At the PBE level, tetragonal LaOPZn (space group P4/nmm) shows a formation energy of -1.89 eV per atom.

According to r2SCAN+U, orthorhombic Cs3NiO6 (space group Imma) has a density of 3.95 g/cm³ and an energy above competing phases of 19 meV/atom.

According to r2SCAN, triclinic Al3MgN5Si (space group P1) has a density of 3.22 g/cm³, an energy above competing phases of 15 meV/atom and a cohesive energy of 5.62 eV/atom.

According to HSE06, RbAuS (space group Cmcm) has a calculated band gap of 2.88 eV.

At the PBEsol+DMFT at 600 K, paramagnetic level, orthorhombic BaNd2NiO5 (space group Immm) (remark: 4f moments left out; 4f levels left out) shows a largest instantaneous local moment along one axis by DMFT of 1.90 μB, a paramagnet's largest lasting local moment along one axis by DMFT of 1.9 μB and a gap of the paramagnet by DMFT of 2.3 eV.

At the r2SCAN level, tetragonal Ag3CsO4 (space group P4/mmm) (non-spin-polarized) shows a volume of 20.0 Å³ per atom.

According to HSE06, monoclinic S3SnTl4 (space group Cc) has a calculated band gap of 1.42 eV.

At the PBE level, orthorhombic FTl (space group Cmcm) shows a calculated band gap of 2.94 eV.